First-principles data

When a complex of substitutional Sc on the Si site and substitutional Be on the Si site in 4H-SiC (4H polytype, charge -2, spin 1/2, on the hexagonal site of Si and the quasi-cubic site of Si, about Cs symmetry, nucleus: Sc with 5 C at 2.10 to 2.79 Å, part of the defect, 2.11 Å from the atom with the most spin) is calculated with DD-PBE0 on HSE06 geometries (remark: not checked against measurements), the ⁴⁵Sc quadrupolar coupling constant C_Q is 11.5 MHz.